formula, symmetry, functional, remark, ΔE_mix vs. I41/amd Y2O and I41/amd Y2N [meV per atom]
Y8O3N, C222, LDA, doubtful: it includes the strain energy of another functional's geometry, -11.81